First-principles data

monoclinic Ga2AlN3 (space group Pm, monoclinic), neutral N vacancy (V_N) (site 6 of 6), 24-atom cell | r2SCAN | mean outward shift of the defect site's first shell of neighbours -0.068 Å | largest shift of a host atom 0.099 Å
Fe3Pt4PdNi4 (space group Pm), neutral Pd-on-Fe antisite (next to 6 Ni, 2 Pd and 4 Pt), 24-atom cell | PBEsol | mean outward shift of the defect site's first shell of neighbours 0.043 Å | largest shift of a host atom 0.067 Å
monoclinic NaBaBO3 (space group C2/m, monoclinic), neutral Ba vacancy (V_Ba), 48-atom cell | r2SCAN | mean outward shift of the defect site's first shell of neighbours 0.051 Å | largest shift of a host atom 0.291 Å
rhombohedral Ba2Pd6SnP (space group R-3m, rhombohedral), neutral Sn-on-Pd antisite (Sn_Pd), 30-atom cell | r2SCAN | mean outward shift of the defect site's first shell of neighbours 0.382 Å | largest shift of a host atom 0.445 Å
orthorhombic Nb3AlC (space group Cmcm, orthorhombic), neutral C vacancy (V_C), 30-atom cell | r2SCAN | mean outward shift of the defect site's first shell of neighbours 0.000 Å | largest shift of a host atom 0.207 Å
cubic ZrCd3 (space group Pm-3m, cubic), neutral Cd-on-Zr antisite (Cd_Zr), 32-atom cell | r2SCAN | mean outward shift of the defect site's first shell of neighbours 0.021 Å | largest shift of a host atom 0.021 Å
hexagonal HfZrSbAs (space group P-6m2, hexagonal), neutral Hf vacancy (V_Hf), 32-atom cell | r2SCAN | mean outward shift of the defect site's first shell of neighbours -0.075 Å | largest shift of a host atom 0.087 Å
GaAl3As4 (space group R3m), neutral As vacancy (site 8 of 8), 48-atom cell | r2SCAN | mean outward shift of the defect site's first shell of neighbours -0.260 Å | largest shift of a host atom 0.498 Å
tetragonal Ca2Pd4Ge3Si (space group P-4m2, tetragonal), neutral Pd vacancy (V_Pd) (site 3 of 3), 30-atom cell | r2SCAN | mean outward shift of the defect site's first shell of neighbours -0.264 Å | largest shift of a host atom 0.583 Å
trigonal Au2Ag7InSn2 (space group P3m1, trigonal), neutral In vacancy (V_In), 48-atom cell | r2SCAN | mean outward shift of the defect site's first shell of neighbours -0.059 Å | largest shift of a host atom 0.198 Å
trigonal Pt2S2SeTe (space group P3m1, trigonal), neutral S vacancy (V_S) (site 4 of 4), 36-atom cell | r²SCAN+D3(BJ) | mean outward shift of the defect site's first shell of neighbours 0.043 Å | largest shift of a host atom 0.203 Å
triclinic US2O9 (space group P-1, triclinic), neutral O vacancy (V_O) (site 4 of 9), 24-atom cell | PBEsol | mean outward shift of the defect site's first shell of neighbours -0.099 Å | largest shift of a host atom 0.319 Å
trigonal ordered HfSe1.75Te0.25 (space group P3m1, trigonal), neutral Hf vacancy (V_Hf) (site 4 of 4), 36-atom cell | r²SCAN+D3(BJ) | mean outward shift of the defect site's first shell of neighbours -0.087 Å | largest shift of a host atom 0.198 Å
trigonal In3Al3N2As4 (space group P3m1, trigonal), neutral In vacancy (V_In) (next to 4 As), 36-atom cell | r2SCAN | mean outward shift of the defect site's first shell of neighbours -0.463 Å | largest shift of a host atom 0.529 Å
trigonal Y3RuGa3Ge2 (space group P31m, trigonal), neutral Ga-on-Ge antisite (Ga_Ge), 27-atom cell | r2SCAN | mean outward shift of the defect site's first shell of neighbours -0.019 Å | largest shift of a host atom 0.071 Å
trigonal ordered Hf0.25Zr0.75Zn2 (space group P3m1, trigonal), neutral Zn vacancy (V_Zn) (site 2 of 4), 36-atom cell | r2SCAN (remark: doubtful: the result may have an error that comes from the set-up or the analysis) | mean outward shift of the defect site's first shell of neighbours -0.041 Å